Simulation summary

As measured, Pd (Fm-3m) has a bulk modulus of 189 GPa (fcc, 293 K, adiabatic). When Pd in Fm-3m is calculated with LDA, the bulk modulus B0 is 232 GPa.
When BaPbSn2O6 in P4/mmm is calculated with PBE, the bulk modulus B0 is 140 GPa.
When cubic BBiSc3 in Pm-3m, cubic is calculated with PET-OMat-S (machine-learned potential), the bulk modulus B0 is 78 GPa.
When half-Heusler HfPtGe in F-43m is calculated with PBEsol, the bulk modulus B0 is 164 GPa.